DFT results

| formula | system | theory | remark | Zr Bader charge (ground state) [e] | atoms-in-molecules (AIM) charge on Zr with the core vacancy present and its charge counted [e] | range of initial-state Zr 3d5/2 core-level shifts among like atoms (max − min) [eV] |
|---|---|---|---|---|---|---|
| ZrO2(-111) (monoclinic, clean surface) | surface Zr atom (bonded to 6 O, and to Cl of the adsorbate; 1.3 Å below the adsorbate-free surface's top heavy atom; one of 2 alike) beside intact adsorbed MoOCl4, θ = 0.75 nm⁻² | r²SCAN on r²SCAN+rVV10 geometries | partly dissociated, with a bond stretched by over 18% | 2.63 | 2.66 | 0.06 |